DFT results

HgGa$_4$As$_4$S [R3m] / r2SCAN / As 4s-band center vs. VBM (occupied states): -10.96 eV / 4p orbital population per As atom (occupied states): 3.7 / As 4p-band center vs. VBM (occupied states): -2.96 eV / 3p orbital population per S atom (occupied states): 4.9 / S 3p-band center vs. VBM (occupied states): -3.10 eV